{"formula": "ceria (CeO2)", "sg": "Fm-3m", "case": "interstitial K", "xc": "r²SCAN with HSE06 band edges + a polaron self-interaction correction", "remark": "a lower state may be missing", "zero phonon line (hole capture at charge 0) [eV]": 3.20, "relaxation energy (hole capture at charge 0) [eV]": 0.45, "mean phonon energy (hole capture at charge 0) [meV]": 62, "lower bound on the Huang Rhys factor (hole capture at charge 0)": 7.2, "classical barrier to nonradiative capture (hole capture at charge 0) [eV]": 4.24, "emission width at 300 K (hole capture at charge 0) [eV]": 0.43}
{"formula": "cubic ordered In0.25Al0.75As", "sg": "P-43m", "case": "tin-on-aluminum substitution, an ordered alloy", "xc": "DD-RSH-CAM", "remark": "a lower state may be missing; a charge may not be stable; this method missed its lab check on levels", "zero phonon line (hole capture at charge 0) [eV]": 2.01, "relaxation energy (hole capture at charge 0) [eV]": 0.21, "mean phonon energy (hole capture at charge 0) [meV]": 28, "lower bound on the Huang Rhys factor (hole capture at charge 0)": 7.3, "classical barrier to nonradiative capture (hole capture at charge 0) [eV]": 3.92, "emission peak if radiative (hole capture at charge 0) [eV]": 1.80}
{"formula": "orthorhombic YF3", "sg": "Pnma", "case": "H on F's site, on the 8d site with 3 Y + 8 F neighbours at a mean 2.55 Å", "xc": "r²SCAN with HSE06 band edges", "remark": "the carriers may be the host's own; a charge may not be stable", "zero phonon line (hole capture at charge -1) [eV]": 9.42, "relaxation energy (hole capture at charge -1) [eV]": 1.67, "mean phonon energy (hole capture at charge -1) [meV]": 51, "lower bound on the Huang Rhys factor (hole capture at charge -1)": 32.9, "classical barrier to nonradiative capture (hole capture at charge -1) [eV]": 8.99, "emission width at 300 K (hole capture at charge -1) [eV]": 0.79}
{"formula": "CuAu-I Ga0.5Al0.5As", "case": "niobium-on-aluminum substitution, an ordered alloy", "xc": "HSE06", "zero phonon line (electron capture at charge +1) [eV]": 1.33, "relaxation energy (electron capture at charge +1) [eV]": 0.12, "mean phonon energy (electron capture at charge +1) [meV]": 31, "lower bound on the Huang Rhys factor (electron capture at charge +1)": 4.0, "classical barrier to nonradiative capture (electron capture at charge +1) [eV]": 2.95, "emission peak if radiative (electron capture at charge +1) [eV]": 1.20}
{"formula": "Ga7AlAs8", "sg": "F-43m", "case": "Ir on Ga's site, an ordered alloy, on the 4a site with 4 As neighbours at a mean 2.46 Å", "xc": "HSE06", "zero phonon line (electron capture at charge +1) [eV]": 0.83}
{"formula": "zincblende ZnS", "sg": "F-43m", "case": "hafnium-on-zinc substitution", "xc": "r²SCAN with HSE06 band edges", "zero phonon line (hole capture at charge +1) [eV]": 2.16, "relaxation energy (hole capture at charge +1) [eV]": 0.32, "mean phonon energy (hole capture at charge +1) [meV]": 32, "lower bound on the Huang Rhys factor (hole capture at charge +1)": 9.7, "classical barrier to nonradiative capture (hole capture at charge +1) [eV]": 2.69, "emission width at 300 K (hole capture at charge +1) [eV]": 0.32}
{"formula": "tetragonal ordered In0.5Al0.5P", "sg": "P-4m2", "case": "antimony-on-aluminum substitution", "xc": "DD-RSH-CAM", "zero phonon line (electron capture at charge +2) [eV]": 1.33, "relaxation energy (electron capture at charge +2) [eV]": 0.30, "mean phonon energy (electron capture at charge +2) [meV]": 38, "lower bound on the Huang Rhys factor (electron capture at charge +2)": 7.9, "classical barrier to nonradiative capture (electron capture at charge +2) [eV]": 0.87, "emission peak if radiative (electron capture at charge +2) [eV]": 1.03}
{"formula": "tetragonal ordered Mg0.5Zn0.5Se", "sg": "P-4m2", "case": "titanium-on-magnesium substitution, an ordered alloy", "xc": "DD-RSH-CAM", "remark": "this method missed its lab check on levels", "zero phonon line (hole capture at charge 0) [eV]": 1.98, "relaxation energy (hole capture at charge 0) [eV]": 0.46, "mean phonon energy (hole capture at charge 0) [meV]": 27, "lower bound on the Huang Rhys factor (hole capture at charge 0)": 17.2, "classical barrier to nonradiative capture (hole capture at charge 0) [eV]": 1.28, "emission peak if radiative (hole capture at charge 0) [eV]": 1.53}